Calculated properties

- CaYRh₄Sn₂ in P6̄m2, #187: DFT-r2SCAN ε2 at 3 eV excluding the intraband (Drude) term 9.7, ε2 at 5 eV excluding the intraband (Drude) term 7.6
- Mg₂PtIn in P4/mmm, #123: DFT-r2SCAN reflection dip wavelength λ_dip 460 nm, reflectance R(λ_dip) 65 %